First-principles data

When a Si dangling bond (backed by three Si, a model of the Pb1 centre) near the interface of Si₄O₅N₂ on Si(001) (1.0 Å into the Si from interface 2, total charge 0, reaction: Si-F → bare Si + F in a nearby bond) is calculated with HISS (remark: one path at one site in one model; the bonds that change differ from those named; may include a change elsewhere in the stack; the end is hardly a minimum; the products have a lower arrangement; not checked against measurements), the barrier height for the reverse reaction is 0.01 eV and the ΔE = E_final − E_initial is 2.61 eV.